With r2SCAN+rVV10, we obtain for Cl-covered buckled-dimer Si0.5Ge0.5(100)-p(2×2) (1.6 Cl per nm², starting from the bare surface) (1.23 nm² cell) (remark: from a provisional projection; one random arrangement of the alloy) a mean ICOHP before surface modification of the Si–Ge and Si–Si backbonds that stay unbroken (surface Si that binds 1 of the added Cl atoms) of -5.56 eV and an avg. ICOHP of intact Si–Ge/Si–Si back bonds, after modification, surface Si with 1 added Cl of -5.13 eV.